Computed values

When LaMnO3 (space group R-3) is calculated with DFT (PBEsol) (remark: not the ground state), the net spin moment is 0.2 μB/atom.
When HfSn4S10 (space group P-3m1) is calculated with PBE+D3(BJ), the m<sub>e</sub>* is 0.51 mₑ.
We ran DFT (PBEsol) on CrTiHfN<sub>3</sub> (space group Imm2) (-1% biaxial strain in the (001) plane) and found that its d<sub>max</sub> from Hf to its first coordination shell is 2.208 Å and its strain perpendicular to the (001) plane is 0.797 %.
When WMo<sub>3</sub>Se<sub>2</sub>Te<sub>6</sub> (space group P3m1) is calculated with rVV10, the theoretical minimum vertical band gap is 0.886 eV.
When Ti<sub>2</sub>NbMoAl<sub>12</sub> (space group P4/mmm) is calculated with DFT (PBE) (remark: doubtful: it includes the strain energy of another functional's geometry), the enthalpy of formation is -0.4 eV per atom.
When HfWFe<sub>2</sub> (space group Pmmm) (on the lattice of HfWRu2) is calculated with DFT (PBE), the N(E) within ~0.2 eV of E<sub>F</sub> is 0.993 states/eV per atom, the Fermi velocity averaged over the Fermi surface is 2.689 10⁵ m/s, the near-E<sub>F</sub> spin polarization is 37.96 % and the maximum local spin moment is 1.417 μB.
We ran TPSS on In2Al2As3Bi (space group Pm) and found that its enthalpy of formation is -0.2 eV per atom.
We ran DFT-LDA on NbW<sub>2</sub>C<sub>2</sub>N (space group P3m1) (+1% biaxial strain in the (0001) plane) and found that its strain perpendicular to the (0001) plane is -0.379 %.